DFT results

Ti2Nb2MoCo3 (P4/mmm) (4 + 4 superlattice) was studied in PET-OMat-S (machine-learned potential), where its bulk modulus B_0 equals 168 GPa. Within SevenNet-0 (machine-learned potential), CoNb3 (Pm-3n) is found to have a bulk modulus B_0 of 202 GPa. Within PBEsol, InAlPt (P4/nmm) (periodic 1/1 multilayer) is found to have a bulk modulus B_0 of 122 GPa. Co2TiTa (P4/mmm) (periodic 1/1 multilayer) was studied in MACE-MPA-0 (machine-learned potential), where its bulk modulus B_0 equals 191 GPa. TiWTa2 (P4/mmm) was studied in PET-OMat-S (machine-learned potential), where its bulk modulus B_0 equals 171 GPa. Within PET-MAD-S 1.6 (machine-learned potential), IrGe (P6_3/mmc) is found to have a bulk modulus B_0 of 193 GPa. SnZnCo (Amm2) was studied in MACE-MPA-0 (machine-learned potential), where its bulk modulus B_0 equals 104 GPa. Within MACE-MPA-0 (machine-learned potential), Zn4EuBaSi3Ge (Amm2) (periodic 1/1 multilayer) is found to have a bulk modulus B_0 of 56 GPa. tetragonal SiS2 (I-42d) was studied in PBEsol, where its bulk modulus B_0 equals 27 GPa. FeCoPt2Ni2 (P-6m2) (1 + 1 superlattice) was studied in MACE-MPA-0 (machine-learned potential), where its bulk modulus B_0 equals 206 GPa. Within PET-OMat-S+D3(BJ) (machine-learned potential), Al2BeTe4 (I-4) is found to have a bulk modulus B_0 of 40 GPa. CuFeSr2O4 (Amm2) (periodic 1/1 multilayer) was studied in MACE-MPA-0 (machine-learned potential), where its bulk modulus B_0 equals 82 GPa. Within PET-OMat-S (machine-learned potential), Nb2Ta2C3 (R3m) (periodic 4/4 multilayer) is found to have a bulk modulus B_0 of 259 GPa. Within MACE-MPA-0 (machine-learned potential), CoCuAuNi2 (Pmn21) (2 + 2 superlattice) is found to have a bulk modulus B_0 of 159 GPa. Within PET-OMAD-S (machine-learned potential), PbSnW6 (F4_132) (periodic 2/2 multilayer) is found to have a bulk modulus B_0 of 241 GPa. Within EAM (force field), Co2Ni (Pnma) is found to have a bulk modulus B_0 of 179 GPa. GaPdNiBa (P2/m) (periodic 1/1 multilayer) was studied in SevenNet-0 (machine-learned potential), where its bulk modulus B_0 equals 53 GPa. Within PET-OMat-S (machine-learned potential), ordered Ba0.75Sr0.25CaSi (Pm) is found to have a bulk modulus B_0 of 32 GPa. ordered Si0.5Sn0.25Ge0.25 (P-4m2) (periodic 1/1 multilayer) was studied in WC, where its bulk modulus B_0 equals 70 GPa. Within PET-MAD-S 1.6 (machine-learned potential), Ru3WTi4 (P4/mmm) is found to have a bulk modulus B_0 of 169 GPa. PtPdYb2Sb2 (Pmn2_1) (periodic 2/2 multilayer) was studied in PBEsol, where its bulk modulus B_0 equals 91 GPa. MgZnSi (Pmmn) (2 + 2 superlattice) was studied in PBEsol, where its bulk modulus B_0 equals 66 GPa. Within PET-MAD-S 1.6 (machine-learned potential), AgAl (P-3m1) (periodic 4/4 multilayer) is found to have a bulk modulus B_0 of 88 GPa. Within r2SCAN, Zn4FeHf (F-43m) is found to have a bulk modulus B_0 of 145 GPa.